Ag3Cu2PuO6 [C2/m]; DFT (r2SCAN); magnetic moment: 0.00 Bohr magnetons per atom
IrLi<sub>3</sub>O<sub>4</sub> [C2/m, monoclinic]; DFT (r2SCAN); magnetic moment: 0.00 Bohr magnetons per atom